When an O atom (bonded to 2 In, 1 Ga and 1 Zn; 3.89 Å from the defect) at interstitial H (charge -1; as a hydroxyl; nearest metals Ga at 2.3 Å, In at 2.4 Å, Ga at 2.4 Å, Ga at 2.6 Å and In at 3.0 Å) in a-InGaZnO4 is calculated with r²SCAN (remark: not checked against measurements; a learned potential made the glass; metals trap two of the electrons, and in HSE06 such forms are almost never as stable as charge +1; includes a lasting rearrangement of the glass; without the cell's charged background, about 0.2 eV higher per unit of positive charge; with the core hole its sign may differ), the initial-state ΔBE(O 1s) vs. the O mean in the defect-free film is 0.78 eV and the change in the atom's initial-state O 1s binding energy on introducing the defect is 0.16 eV.